When PbSrTi2O6 [I-42m] is calculated with PBE, the lowest zone-centre optic mode frequency (negative when imaginary) is -169.7 cm-1.
We ran PBEsol on YSe [Fm-3m, no. 225] (in the YS lattice) and found that its B0 is 147 GPa. Experimentally, unstrained YSe (Fm-3m) has a bulk modulus of 82 GPa.
We ran LDA on Ga2BAs3 [Imm2, no. 44] (-3% equibiaxial strain in (010), other strain components zero) (remark: without LO-TO splitting) and found that its highest Γ-point phonon frequency is 649 cm-1.
When C1b MnPtSn (under biaxial strain of +1% in the (111) plane) is calculated with PBEsol, the net magnetization is 1.2 μ_B/atom. Measurements on unstrained MnPtSn (C1b, F-43m) find a saturation moment per atom of 1.14 μB.